First-principles data

Compound & System & Functional & Remark & Triplet energy relative to the singlet [eV] \\
\hline
freestanding (10-10)-oriented film of wurtzite AlN (P63mc, 5 cation layers thick) & clean slab & r2SCAN+rVV10 & not checked against measurements; rough & 4.1 \\
polar o-phase (Pca21) HfO₂ (111) film with 5 layers of metal ions and vacuum on both sides & c is the polar axis, O adatoms bound as peroxide, 1 per 45 Å² on each surface & r2SCAN+rVV10 & not checked against measurements; rough & 3.1 \\
a free-standing (001) film of 8 cation layers cut from monoclinic (P21/c) ZrO2 & with 2 H2O taken up on each face per 27 Å² cell & r2SCAN+rVV10 & not checked against measurements; rough & 4.5 \\
substrate-free Hf₀.₅Zr₀.₅O₂ film 6 cation layers thick, cut parallel to the (011) plane of the monoclinic P21/c crystal & bare, with alternating planes of hafnium and zirconium & r2SCAN+rVV10 & not checked against measurements; rough & 4.5 \\